amorphous InGaZnO4, In atom (neighbours O at 2.05, 2.11, 2.12, 2.27 and 2.33 Å; nearest metal Zn at 3.10 Å; 2.47 Å from the defect) at interstitial H (charge 0; as H on metal; nearest metals Zn at 1.8 Å, Zn at 2.4 Å, Ga at 2.4 Å, In at 2.5 Å and In at 2.9 Å) by LAK on r²SCAN geometries (remark: a learned potential made the glass; the isotropic part lacks core polarization; this form is never the stable one in HSE06) => isotropic ¹¹⁵In hyperfine coupling -90.0 MHz, principal ¹¹⁵In hyperfine value (smallest in size) -83.0 MHz, principal ¹¹⁵In hyperfine value (middle in size) -92.0 MHz, principal ¹¹⁵In hyperfine value (largest in size) -95.0 MHz
amorphous mixed oxide of indium, gallium and zinc in the atomic proportions 1:3:2, In atom (neighbours O at 2.04, 2.05, 2.09 and 2.09 Å; nearest metal Ga at 2.83 Å; 4.62 Å from the defect) at an O vacancy holding one H (charge 0; as H on metal; the missing O was bonded to 2 Ga and 1 Zn; nearest metals Ga at 1.7 Å, Zn at 2.0 Å, Ga at 2.8 Å, Ga at 3.3 Å and Ga at 3.3 Å) by HSE06 on r²SCAN geometries (remark: not checked against measurements; a learned potential made the glass; it may ionize in a larger cell; this method's Ga and In couplings were 30 to 70% too small in two measured radicals; the isotropic part lacks core polarization; this form is never the stable one in HSE06) => isotropic ¹¹⁵In hyperfine coupling 249 MHz, principal ¹¹⁵In hyperfine value (smallest in size) 233 MHz, principal ¹¹⁵In hyperfine value (middle in size) 239 MHz, principal ¹¹⁵In hyperfine value (largest in size) 276 MHz
amorphous mixed oxide of indium, gallium and zinc in the atomic proportions 2:1:3, In atom (neighbours O at 2.15, 2.17, 2.20 and 2.23 Å; nearest metal Zn at 3.13 Å; 2.0 Å from the defect) with the most spin in its sphere at an O vacancy holding one H (charge 0; as H on metal; the missing O was bonded to 2 In and 2 Zn; nearest metals Zn at 1.9 Å, In at 2.0 Å, Zn at 2.0 Å, In at 2.5 Å and In at 3.5 Å) by HSE06 on r²SCAN geometries (remark: not checked against measurements; a learned potential made the glass; it may ionize in a larger cell; this method's Ga and In couplings were 30 to 70% too small in two measured radicals; the isotropic part lacks core polarization; this form is never the stable one in HSE06) => isotropic ¹¹⁵In hyperfine coupling 5491 MHz, principal ¹¹⁵In hyperfine value (smallest in size) 5419 MHz, principal ¹¹⁵In hyperfine value (middle in size) 5423 MHz, principal ¹¹⁵In hyperfine value (largest in size) 5631 MHz
amorphous In-Ga-Zn oxide (In:Ga:Zn = 1:1:2), In atom (neighbours O at 2.12, 2.13, 2.17, 2.27 and 2.34 Å; nearest metal Ga at 3.02 Å; 2.17 Å from the defect) with the most spin in its sphere at an O vacancy (charge +1; the missing O was bonded to 2 In and 2 Zn; nearest metals Zn at 1.8 Å, In at 2.2 Å, In at 2.5 Å, Zn at 2.6 Å and Ga at 3.3 Å) by LAK on r²SCAN geometries (remark: not checked against measurements; a learned potential made the glass; the isotropic part lacks core polarization; this form is never the stable one in HSE06) => isotropic ¹¹⁵In hyperfine coupling 1192 MHz, principal ¹¹⁵In hyperfine value (smallest in size) 1139 MHz, principal ¹¹⁵In hyperfine value (middle in size) 1139 MHz, principal ¹¹⁵In hyperfine value (largest in size) 1298 MHz
amorphous In-Zn-O with In:Zn = 1:1, In atom (neighbours O at 2.05, 2.06, 2.14, 2.23 and 2.25 Å; nearest metal Zn at 3.09 Å; 4.46 Å from the defect) at an O vacancy holding two H (charge +1; as two H on metals; the missing O was bonded to 2 In and 1 Zn; nearest metals Zn at 1.8 Å, In at 2.1 Å, In at 2.2 Å, In at 3.2 Å and In at 3.4 Å) by LAK on r²SCAN geometries (remark: a learned potential made the glass; the structure isn't a minimum in HSE06; the isotropic part lacks core polarization; this form is never the stable one in HSE06) => isotropic ¹¹⁵In hyperfine coupling -31.2 MHz, principal ¹¹⁵In hyperfine value (smallest in size) -30.2 MHz, principal ¹¹⁵In hyperfine value (middle in size) -31.5 MHz, principal ¹¹⁵In hyperfine value (largest in size) -32.0 MHz
amorphous mixed oxide of indium, gallium and zinc in the atomic proportions 1:1:4, In atom (neighbours O at 2.09, 2.11, 2.12, 2.13 and 2.21 Å; nearest metal Zn at 2.98 Å; 3.13 Å from the defect) at interstitial H (charge 0; as H on metal; nearest metals Zn at 1.8 Å, Zn at 1.8 Å, Ga at 3.1 Å, In at 3.1 Å and Zn at 3.2 Å) by LAK on r²SCAN geometries (remark: a learned potential made the glass; the structure isn't a minimum in HSE06; the isotropic part lacks core polarization; this form is never the stable one in HSE06) => isotropic ¹¹⁵In hyperfine coupling -63.7 MHz, principal ¹¹⁵In hyperfine value (smallest in size) -61.9 MHz, principal ¹¹⁵In hyperfine value (middle in size) -62.6 MHz, principal ¹¹⁵In hyperfine value (largest in size) -66.6 MHz
amorphous mixed oxide of indium, gallium and zinc in the atomic proportions 1:3:6, In atom (neighbours O at 2.03, 2.11, 2.14, 2.19 and 2.41 Å; nearest metal Ga at 3.18 Å; 4.86 Å from the defect) at an O vacancy (charge +1; the missing O was bonded to 2 Ga and 2 Zn; nearest metals Ga at 1.8 Å, Zn at 2.2 Å, Zn at 2.4 Å, Ga at 3.0 Å and Zn at 3.1 Å) by DFT (r2SCAN) (remark: not checked against measurements; a learned potential made the glass; it may ionize in a larger cell; this method's Ga and In couplings were 30 to 70% too small in two measured radicals; the isotropic part lacks core polarization; this form is never the stable one in HSE06) => isotropic ¹¹⁵In hyperfine coupling 173 MHz, principal ¹¹⁵In hyperfine value (smallest in size) 170 MHz, principal ¹¹⁵In hyperfine value (middle in size) 171 MHz, principal ¹¹⁵In hyperfine value (largest in size) 177 MHz
amorphous mixed oxide of indium, gallium and zinc in the atomic proportions 10:1:1, In atom (neighbours O at 2.13, 2.14, 2.14, 2.15 and 2.24 Å; nearest metal Ga at 3.26 Å; 5.5 Å from the defect) at an O vacancy holding one H (charge 0; as H on metal; the missing O was bonded to 3 In; nearest metals In at 2.1 Å, In at 2.1 Å, In at 3.1 Å, In at 3.7 Å and Ga at 3.7 Å) by LAK on r²SCAN geometries (remark: not checked against measurements; a learned potential made the glass; it may ionize in a larger cell; the isotropic part lacks core polarization; this form is never the stable one in HSE06) => isotropic ¹¹⁵In hyperfine coupling 162 MHz, principal ¹¹⁵In hyperfine value (smallest in size) 158 MHz, principal ¹¹⁵In hyperfine value (middle in size) 159 MHz, principal ¹¹⁵In hyperfine value (largest in size) 169 MHz